Calculated properties

LAK on r²SCAN geometries run on amorphous InGaZnO4, Ga atom (bonded to 4 O; to 5 O without the defect; 3.60 Å from the defect) at interstitial H (charge -1; as a hydroxyl; nearest metals Ga at 2.4 Å, Ga at 2.6 Å, Zn at 2.9 Å, In at 2.9 Å and Zn at 3.0 Å) (remark: such values missed their lab check; a learned potential made the glass; it may ionize in a larger cell; metals trap two of the electrons, and in HSE06 such forms are almost never as stable as charge +1; includes a lasting rearrangement of the glass) finished: ⁷¹Ga QCC (C_Q) = -12.6 MHz